First-principles data

- CrSCl, 2D sheet, 2L, θ = 180°, Cl atop Cl: LDA (VWN) largest spin moment on one atom 2.796 μB